Calculated properties

| Formula | Symmetry | Case | Method | Remark | Relative energy E_rel (reference: Im3̄m ordering) [meV atom⁻¹] |
|---|---|---|---|---|---|
| Pd₃PtCu₄ intermetallic | P4/mmm | P4/mmm order with 33% unlike pairs | HSE06 | doubtful: it includes the strain energy of another functional's geometry | 3.443 |